Compound; Case; Functional; Remark; C 1s BE (vs. E_vac of the adsorbate-free surface, one-point calibration to experiment) [eV]
MgO(100) (clean surface); "C atom (in a molecule with no bond to the surface; bonded to 3 C and Ru; one of 2 alike) of intact adsorbed Ru(EtCp)2, surface concentration Γ = 0.71 nm⁻²"; r²SCAN ΔSCF on r²SCAN+rVV10 geometries; its lab check passed, but had no case like this; 289.31